Q: What does r2SCAN meta-GGA give for ordered Hg₀.₅Cd₀.₅Te (space group I-42d, #122)?
A: The theoretical density is 6.67 g/cc, the formation energy with respect to competing phases is 5 meV atom⁻¹ and the E_coh is 1.90 eV/atom.

Q: What does r2SCAN meta-GGA give for Sn₂Ta (space group Fddd, #70)?
A: The theoretical density is 10.37 g/cc, the formation energy with respect to competing phases is 49 meV atom⁻¹, the E_coh is 4.76 eV/atom and the total DOS at the Fermi energy is 0.52 per eV per atom.

Q: What does r2SCAN meta-GGA give for Ba₁₁In₆O₃ (space group I4/mcm, #140)?
A: The theoretical density is 5.56 g/cc, the formation energy with respect to competing phases is -7 meV atom⁻¹, the E_coh is 3.48 eV/atom and the total DOS at the Fermi energy is 0.66 per eV per atom.

Task: estimate the r²SCAN+rVV10 result for S₁₂Ta₇ (space group P-31m, #162).
Answer: theoretical density 7.84 g/cc, formation energy with respect to competing phases 15 meV atom⁻¹, E_coh 6.26 eV/atom and total DOS at the Fermi energy 0.37 per eV per atom

Task: estimate the r2SCAN meta-GGA result for CuDy₂Ge₄O₁₂ (space group P-1, #2).
Answer: theoretical density 5.78 g/cc and formation energy with respect to competing phases 24 meV atom⁻¹

Task: estimate the r2SCAN meta-GGA result for Ga₂Sm (space group P6/mmm, #191).
Answer: theoretical density 7.39 g/cc, formation energy with respect to competing phases -69 meV atom⁻¹ and total DOS at the Fermi energy 0.38 per eV per atom

Task: estimate the r²SCAN+rVV10 result for Be₂O₅Sr₃ (space group P2₁/c, #14).
Answer: theoretical density 4.38 g/cc, formation energy with respect to competing phases 4 meV atom⁻¹ and E_coh 5.80 eV/atom

Q: What does r²SCAN+U give for Li₉Mn₇O₁₆ (space group P-1, #2)?
A: The theoretical density is 4.10 g/cc and the formation energy with respect to competing phases is 29 meV atom⁻¹.

Q: What does r²SCAN+rVV10 give for Hf₂Se (space group P4/nmm, #129)?
A: The theoretical density is 11.76 g/cc, the formation energy with respect to competing phases is 76 meV atom⁻¹, the E_coh is 6.24 eV/atom and the total DOS at the Fermi energy is 0.35 per eV per atom.

Q: What does r2SCAN meta-GGA give for GaRh₂Sr₂ (space group C2/c, #15)?
A: The theoretical density is 6.52 g/cc, the formation energy with respect to competing phases is -14 meV atom⁻¹, the E_coh is 3.99 eV/atom and the total DOS at the Fermi energy is 0.38 per eV per atom.

Q: What does r²SCAN+rVV10 give for BO₃Tl (space group R-3c, #167)?
A: The theoretical density is 7.65 g/cc, the formation energy with respect to competing phases is -43 meV atom⁻¹ and the E_coh is 5.16 eV/atom.

Task: estimate the r²SCAN+rVV10 result for NiPTe₃ (space group C2/m, #12).
Answer: theoretical density 5.92 g/cc, formation energy with respect to competing phases 172 meV atom⁻¹ and E_coh 3.23 eV/atom